Computed values

underdense amorphous InGaZnO4 of density 5.24 g/cm³, O atom (bonded to 3 In; 3.94 Å from the defect) at an O vacancy (charge +2; the missing O was bonded to 1 In and 2 Zn; nearest metals Zn at 2.2 Å, In at 2.4 Å, Zn at 3.0 Å, Ga at 3.1 Å and Ga at 3.2 Å); r²SCAN (remark: not checked against measurements; a learned potential made the glass; without the cell's charged background, about 0.2 eV higher per unit of positive charge; with the core hole its sign may differ); initial-state contribution to the O 1s binding energy shift from the average over O atoms in the defect-free film -0.34 eV; initial-state contribution to the O 1s binding energy shift, referenced to the same atom with no defect present 0.15 eV